DFT results

| compound | symmetry | method | volume per atom [Å^3/atom] |
|---|---|---|---|
| Zr-W-Ir compound ZrWIr6 | P4/mmm, No. 123 | LDA | 15 |
| La-Au-Al compound LaAuAl6 | P4/mmm, No. 123 | PBEsol | 20 |